With DD-RSH-CAM, we obtain for the W interstitial in stibnite diantimony trisulfide (remark: this charge state isn't settled) a distance from the W atom to its nearest neighbour, S (charge +6) of 2.16 Å, a distance from the W atom to its nearest neighbour, S (charge +5) of 2.17 Å, a distance from the W atom to its nearest neighbour, S (charge +3) of 2.43 Å, a distance from the W atom to its nearest neighbour, S (charge 0) of 2.13 Å, a distance from the W atom to its nearest neighbour, S (charge -1) of 2.21 Å and a distance from the W atom to its nearest neighbour, S (charge -2) of 2.30 Å.